DFT results

BiIr5 (P-3) was studied in r²SCAN, where its density equals 17.74 g/cm³, its energy above competing phases equals 48 meV/atom, its cohesive energy equals 6.28 eV/atom and its states at Fermi level equals 0.74 per eV per atom.
ZrMgSe3 (R-3) was studied in r2SCAN+rVV10, where its density equals 4.88 g/cm³ and its cohesive energy equals 4.65 eV/atom.
Within r²SCAN, W3Nb6Sr2Na2Te3O36 (P-3m1) is found to have a density of 5.37 g/cm³, an energy above competing phases of 79 meV/atom and a cohesive energy of 5.71 eV/atom.
Mn5S8 (F-43m) was studied in r2SCAN+rVV10, where its density equals 3.66 g/cm³, its energy above competing phases equals 28 meV/atom, its cohesive energy equals 4.09 eV/atom and its states at Fermi level equals 0.29 per eV per atom.
Ru3Se5F2 (P21) was studied in r2SCAN+rVV10, where its density equals 6.99 g/cm³, its energy above competing phases equals 54 meV/atom and its cohesive energy equals 4.38 eV/atom.
Within r²SCAN, Sc2HfN (C2/m) is found to have a density of 6.74 g/cm³, an energy above competing phases of 17 meV/atom, a cohesive energy of 5.89 eV/atom and a states at Fermi level of 0.46 per eV per atom.
RuAu2Se3 (P-1) was studied in r2SCAN+rVV10, where its density equals 10.35 g/cm³, its energy above competing phases equals 82 meV/atom, its cohesive energy equals 3.96 eV/atom and its states at Fermi level equals 0.18 per eV per atom.
Al4Ge3 (Amm2) was studied in r²SCAN, where its density equals 3.98 g/cm³, its energy above competing phases equals 23 meV/atom, its cohesive energy equals 3.69 eV/atom and its states at Fermi level equals 0.25 per eV per atom.